Computed values

The etch step (*O)2TiF2 + H2O(g) → (*O)TiF2(OH) + *OH (H2O breaking the Ti-O back bond; once the site has reacted with 1 HF; Ti in place of the reacting Si atom; the site also has a dative bond to *OH) on hydroxylated (101) face of α-cristobalite (SiO$_{2}$) bearing 4.9 Q³ silanols per nm² (1.63 nm² surface cell) was studied in HSE06-D3(BJ)//r2SCAN+rVV10 (remark: not checked against measurements), where its reactant adsorption energy (negative if bound) equals -0.62 eV and its reaction energy ΔE$_{r}$ (product relative to isolated reactants) equals 0.10 eV.

Within rev-vdW-DF2//r2SCAN+rVV10, the reaction GeH3CH3(g) → GeH2CH3* + H* (dissociative adsorption) at the two atoms of one dimer (bare Si and bare Si) on clean Si(001)-2×1 (2.36 nm² cell) (remark: not checked against measurements) is found to have an adsorption energy before reaction (negative if bound) of -0.57 eV and a ΔE$_{rxn}$ from the separated reactants to the product of -2.26 eV.